DFT results

Formula; Symmetry; System; Method; Width of the acceptor-related luminescence band at room temperature [eV]; Defect Huang-Rhys factor S
SrAl2Te4; I422; Sb on Te's site; the study of a defect (r2SCAN, along one configuration coordinate); 0.34; 16.8